Computed values

compound & space group & case & theory & remark & result \\
\hline
amorphous InGaZnO4 (a-InGaZnO4) & - & O atom (neighbours Zn at 1.85 Å (which has 3 O), Ga at 1.92 Å (4 O), Zn at 2.14 Å (4 O), In at 2.41 Å (6 O); 1.92 Å from the defect) at an O vacancy (charge +2; the missing O was bonded to 1 Ga and 2 Zn; nearest metals Zn at 2.0 Å, Zn at 2.0 Å, Ga at 2.6 Å, Ga at 2.9 Å and In at 3.7 Å), broadened by 1 eV, energy scale aligned to the experimental peak of ZnO & r2SCAN with half a core hole & not checked against measurements; a learned potential made the glass; includes a lasting rearrangement of the glass & O K-edge XAS peak cross-section (1st of 3 peaks) 1.33 Mb; maximum cross-section σ_max of O K-edge absorption peak 2 of 3 0.87 Mb; absolute height of the 3rd of 3 oxygen K-edge absorption peaks 0.78 Mb \\
quartz (silica) & P3_221 & complex formed by the oxygen self-interstitial and a hydrogen interstitial (O_i–H_i), N↑ − N↓ equivalent to 0 μB at q = +1 and 1 μB at q = 0, higher-lying local minimum at q = 0 & DD-r2SCAN & - & total mass-weighted distortion ΔQ (+1/0) 4.66 amu^½ Å; maximum atomic displacement between charge states +1 and 0 0.60 angstrom \\